First-principles data

Within r²SCAN, SrMgZn2 (Pnma) is found to have a real permittivity ε′ at 633 nm of -13 and an imaginary dielectric function ε<sub>2</sub>(633 nm) of 9.8.